First-principles data

According to r2SCAN, the 180° (101̄0) wall in R3c-structured LiNbO₃ (the X wall, at -2% biaxial strain across the polar axis) has a wall thickness 2ξ for a tanh profile of 1.9 Å.